Crystal; Space group; Theory; Remark; Formation energy per atom [eV/atom]
Cs4GaBr5; I4; LAK; doubtful: it includes the strain energy of another functional's geometry; -1.86